Computed values

Ir2SSeSn2 [Pc], -2.4% equibiaxial strain in (010)
functional: GGA-PBEsol
theoretical Eg: 0.6 eV

CrMoP2 [P-3m1]
functional: r²SCAN
theoretical Eg: 0.0 eV

ilmenite cadmium metastannate, +2.4% axial strain in the [1-100] direction
functional: evGW@r2SCAN
theoretical Eg: 2.9 eV
experiment: unstrained CdSnO3 (ilmenite, R-3): band gap = 3.07 eV

Ca2Sc3Se6 [C2/m]
functional: HSE06
theoretical Eg: 0.0 eV

BaAgNiAl5 [C2/m], +1.5% uniaxial strain along [010]
functional: r²SCAN
theoretical Eg: 0.0 eV

sulfur [P3221]
functional: HSE06+D3
theoretical Eg: 3.5 eV
experiment: S (orthorhombic, Fddd): band gap = 2.6 eV

NiPdPt2Zr4 [Pm], +1.6% (001) biaxial strain, out-of-plane dimension fixed
functional: HSE06
theoretical Eg: 0.0 eV

Hf2NbTe6 [P-31m], P-31m site ordering, fraction of unlike pairs = 67%
functional: HSE06+D3(BJ)
theoretical Eg: 0.0 eV

Na2ZnSnCl6 [R3]
functional: WC
theoretical Eg: 2.8 eV

LaLuP2 [P4/mmm]
functional: HSE06
theoretical Eg: 0.0 eV

InPt2U [I4/mmm], +1% equibiaxial strain in (001)
functional: HSE06
theoretical Eg: 0.0 eV

AlAu4Ga3Zr4 [P-43m], +1% axial strain in the [001] direction
functional: HSE06
theoretical Eg: 0.9 eV

AgFeO6Ta [P312], constrained to the TaRuAgO6 lattice
functional: HSE06
theoretical Eg: 0.0 eV

CuAg3Hg2Si2S8 [P1], at 1 GPa
functional: GW (G0W0@r2SCAN)
theoretical Eg: 1.4 eV

C12H6S6 [C2/c]
functional: vdW-DF3-opt1
theoretical Eg: 1.0 eV

Al3Pt2 [P-3m1], -2.4% axial strain in the [0001] direction
functional: WC
theoretical Eg: 0.0 eV

Mg4HgPbSe4Te2 [Cm], -3% biaxial strain in the (010) plane
functional: GGA-PBEsol
theoretical Eg: 0.9 eV

B3Ru2 [P63/mmc], +2.25% shear, axes [11-20] and [0001]
functional: OFR2
theoretical Eg: 0.0 eV

Cs2FeBrF6 [I4/mmm], +1.2% uniaxial strain along [110]
functional: HSE06
theoretical Eg: 3.2 eV

rhombohedral KNbO3 [R3m], +1.5% shear strain between [11-20] and [1-100]
functional: rSCAN
theoretical Eg: 2.9 eV

Ag2BiIn5Ni2 [P3m1], -1.5% equibiaxial strain in (0001)
functional: HSE06
theoretical Eg: 0.0 eV

Al4InN2P3 [R3m], +2% equibiaxial strain in (0001)
functional: GW (G0W0@r2SCAN)
theoretical Eg: 1.0 eV

GaInSTe [R3m], Cm site ordering, fraction of unlike pairs = 100%
functional: M06-2X
theoretical Eg: 3.6 eV

Cd3Hg2Se4Te [Imm2]
functional: HSE12
theoretical Eg: 0.9 eV